First-principles data

## Sc2C (Fd-3m)
PET-OMAD-S (machine-learned potential) results
shear modulus (Hill average): 41.05 GPa
Young's modulus (Hill average): 104.2 GPa
elastic constant C11: 111.8 GPa
elastic constant C12: 56.86 GPa
elastic constant C44: 53.75 GPa
Poisson's ratio (Hill average): 0.269